DFT results

crystal	symmetry	system	theory	remark	result
SrAu3Ge	C2/m	neutral Au-on-Ge antisite (Au_{Ge}), simulation box of 30 atoms	WC	-	mean density of states in a window of roughly ±0.4 eV centred on E_F 0.344 states/eV per atom
BaSbAs2	C2/m	-	DFT-PBEsol	-	mean density of states in a window of roughly ±0.4 eV centred on E_F 0.183 states/eV per atom
LaScP	I4/mmm	Y-on-Sc substitution (Y_{Sc}), 1/10 substitution	DFT-HSE06	-	mean density of states in a window of roughly ±0.4 eV centred on E_F 0.848 states/eV per atom
MgRu2Ge2	P4/mbm	-	DFT-PBEsol	-	mean density of states in a window of roughly ±0.4 eV centred on E_F 0.378 states/eV per atom
B20 PdAl	-	Ni-on-Pd substitution (Ni_{Pd}), 1/16 substitution	DFT-HSE06	-	mean density of states in a window of roughly ±0.4 eV centred on E_F 0.233 states/eV per atom
Sr5Ga9	C2/m	-	DFT-PBEsol	-	mean density of states in a window of roughly ±0.4 eV centred on E_F 0.384 states/eV per atom
PtNi2Cu4	R3m	Fe-on-Ni substitution (Fe_{Ni}) (site 1 of 2), Fe doping level: 25%	DFT-r2SCAN	-	mean density of states in a window of roughly ±0.4 eV centred on E_F 0.640 states/eV per atom; spin polarisation in the vicinity of the Fermi level -39.32 %; net spin magnetisation per cell 3.879 μB; maximum atom-resolved spin moment 2.879 μB
Ta3W4	I4/mmm	neutral missing Ta atom (v_{Ta}) (14-fold site), simulation box of 35 atoms	r2SCAN+SOC	-	mean density of states in a window of roughly ±0.4 eV centred on E_F 0.641 states/eV per atom
ZrPd12Bi3	P4/mmm	neutral Kr in an interstitial position (Kr_{i}), simulation box of 32 atoms	r2SCAN+SOC	doubtful: the average over energy may be far from the value at the Fermi level itself, and can even change the other way	mean density of states in a window of roughly ±0.4 eV centred on E_F 0.427 states/eV per atom
Ba2MgAu3Ge4	P-4m2	Bi-on-Ge substitution (Bi_{Ge}) (site 1 of 3), 1/16 substitution	DFT-r2SCAN	-	mean density of states in a window of roughly ±0.4 eV centred on E_F 0.351 states/eV per atom
YMnPt6	P4/mmm	-	r2SCAN+rVV10	-	mean density of states in a window of roughly ±0.4 eV centred on E_F 0.693 states/eV per atom; spin polarisation in the vicinity of the Fermi level 6.59 %; maximum atom-resolved spin moment 4.211 μB
Ti2Ir3Rh3	P-6m2	Ta-on-Ti substitution (Ta_{Ti}) (site 2 of 2), 1/6 substitution	DFT-PBEsol	-	mean density of states in a window of roughly ±0.4 eV centred on E_F 0.800 states/eV per atom
Cu2AsO4	I4_1/amd	neutral Cu-on-As antisite (Cu_{As}), simulation box of 28 atoms	DFT-r2SCAN	-	mean density of states in a window of roughly ±0.4 eV centred on E_F 0.193 states/eV per atom; spin polarisation in the vicinity of the Fermi level -90.64 %; net spin magnetisation per cell 8 μB; maximum atom-resolved spin moment 0.638 μB
TaW2SnS8	-	Se-on-S substitution (Se_{S}) (next to 3 W) in a sheet, 1/32 substitution	WC	-	mean density of states in a window of roughly ±0.4 eV centred on E_F 0.314 states/eV per atom
MgPtPdAg	Pmmm	neutral missing Mg atom (v_{Mg}), simulation box of 32 atoms	DFT (LDA)	-	mean density of states in a window of roughly ±0.4 eV centred on E_F 0.513 states/eV per atom
TiTaC	R3m	neutral missing Ti atom (v_{Ti}) (site 1 of 2), simulation box of 24 atoms	DFT-r2SCAN	-	mean density of states in a window of roughly ±0.4 eV centred on E_F 0.504 states/eV per atom
ordered In0.2Ga0.8P0.4Sb0.6	Cm	Pb-on-Ga substitution (Pb_{Ga}) (next to 1 P and 3 Sb), 1/12 substitution	HSEsol	-	mean density of states in a window of roughly ±0.4 eV centred on E_F 0.104 states/eV per atom
MgCu2In	P6_3/mmc	neutral Mg-on-Cu antisite (Mg_{Cu}), simulation box of 32 atoms	DFT-HSE06	-	mean density of states in a window of roughly ±0.4 eV centred on E_F 0.241 states/eV per atom
Cu3SbSe4	I-42m	Mn-on-Sb substitution (Mn_{Sb}), 1/4 substitution	DFT (LDA)	-	mean density of states in a window of roughly ±0.4 eV centred on E_F 0.453 states/eV per atom; spin polarisation in the vicinity of the Fermi level 7.73 %; net spin magnetisation per cell 3.188 μB; maximum atom-resolved spin moment 3.793 μB
CaRh2GaGe	I4mm	Cd-on-Ga substitution (Cd_{Ga}), 1/5 substitution	r2SCAN+SOC	-	mean density of states in a window of roughly ±0.4 eV centred on E_F 0.398 states/eV per atom
Sc5FeZn4	P4/mmm	-	OFR2	-	mean density of states in a window of roughly ±0.4 eV centred on E_F 0.759 states/eV per atom
WMo8	I4/mmm	neutral missing Mo atom (v_{Mo}) (next to 8 Mo), simulation box of 27 atoms	DFT-r2SCAN	doubtful	mean density of states in a window of roughly ±0.4 eV centred on E_F 0.629 states/eV per atom
W4MoO12	I4/mmm	Ta-on-W substitution (Ta_{W}), 1/8 substitution	DFT-r2SCAN	-	mean density of states in a window of roughly ±0.4 eV centred on E_F 0.304 states/eV per atom; spin polarisation in the vicinity of the Fermi level 6.21 %; maximum atom-resolved spin moment 1.246 μB
Pt3In2	P63/mmc	Ag substituting for Pt, 1 in 24	optB88-vdW	-	mean density of states in a window of roughly ±0.4 eV centred on E_F 0.232 states/eV per atom